DFT results

Formula & Space group & Case & Functional & Remark & Result \\
\hline
MgO & Fm-3m & Li on Mg's site, charge 0, spin 1/2, about C4v symmetry & PBEsol on HSE06 geometries & HSE06, which gave the structure, may spread the hole too far & net spin on all the Li atoms 0.00 electrons; net spin on all the Mg atoms -0.02 electrons; net spin on all the O atoms 1.02 electrons \\
monoclinic ZrO2 & P21/c & Li on Zr's site, charge -2, spin 1/2, about C1 symmetry & PBEsol on HSE06 geometries & this charge is never the stable one & net spin on all the Li atoms 0.00 electrons; net spin on all the O atoms 1.04 electrons; net spin on all the Zr atoms -0.04 electrons \\